Computed values

| Compound | Space group | Case | Method | Result |
|---|---|---|---|---|
| tetragonal CuMn$_{2}$InS$_{4}$ | I$\bar{4}$2m | - | hybrid DFT (HSE06) | calculated smallest direct gap 2.394 eV; hole mass (harmonic mean over directions) 1.502 m_e; largest spin moment on one atom 4.428 μB |
| triclinic Cu$_{4}$P$_{3}$S$_{4}$ | P$\bar{1}$ | biaxially strained by -1.6% in the (001) plane | hybrid DFT (HSE06) | calculated smallest direct gap 2.267 eV |